Calculated properties

| Crystal | Case | Functional | Remark | Result |
|---|---|---|---|---|
| amorphous Si<sub>36</sub>F<sub>8</sub>O<sub>68</sub> representing fluorosilicate glass (SiOF) with 7 at.% F | reaction Si-O + HF → Si-F + H-O of one molecule with one Si-O bond, one bond selected for low E<sub>TS</sub>, r = 1.63 Å, CN(attacked Si) = 4 O, CN(leaving O) = 2 Si, θ(Si–O–Si) = 132° | transition-state theory on r²SCAN+rVV10 | not checked against measurements; the glass is a bond-switching model; the highest of 2 saddles; no tunnelling or back reaction | log10 of the frequency factor in s⁻¹ at 25 °C, zero-point term included 12.7; log10 rate coefficient (s⁻¹, molecule already at the bond, 400 °C) 3.9; log10 per-bond rate (s⁻¹, equilibrated with 1 bar of gas, 400 °C) 1.3; log10 of the frequency factor in s⁻¹ at 400 °C, zero-point term included 11.9; log10 rate coefficient (s⁻¹, molecule already at the bond, 900 °C) 7.0; log10 per-bond rate (s⁻¹, equilibrated with 1 bar of gas, 900 °C) 3.1 |
| P on a Ni site at the Σ7 (321)[-111] symmetric tilt grain boundary of CsCl-structured NiAl | 0.92 nm² per solute atom | RPBE | not checked against measurements | free-surface minus interface segregation energy per solute atom (Rice-Wang, negative = embrittling), with the most stable site on either fracture surface -0.96 eV |
| amorphous In-Ga-Zn oxide (In:Ga:Zn = 10:1:1) | O atom (bonded to 4 In at 2.14 to 2.34 Å), defect-free, quenched sample 3 | LAK on r²SCAN geometries | such values missed their lab check; a learned potential made the glass | ¹⁷O quadrupole coupling C_Q (eQV_zz/h) 1.66 MHz |
| Mo (110), bare | reaction SiMe3(NHSiMe3) → C6H18NSi2* + H* (by C-H scission; SiMe3(NHSiMe3) = hexamethyldisilazane), A = 1.12 nm² per cell | RPBE//r²SCAN+rVV10 | not checked against measurements | reaction energy from the separated reactants to the adsorbed products, with the surface annealed 0.19 eV |